Crystal & Symmetry & Theory & Result \\
\hline
Sr2DyPuO6 & P21/c & r2SCAN+U & net moment of the non-4f electrons 0.00 μB per formula unit \\
ErMo(CN)8·4H2O & P4/nmm & r2SCAN+rVV10 & net moment of the non-4f electrons 0.00 μB per formula unit \\
NdMnB4 & Pbam & DFT-r2SCAN & net moment of the non-4f electrons 0.00 μB per formula unit \\
Sm2Co3Ge5 & Ibam & DFT-r2SCAN & net moment of the non-4f electrons 0.92 μB per formula unit; magnetisation excluding the 4f contribution 0.065 T; spin polarization P at EF (%, excl. 4f moments) -12 \\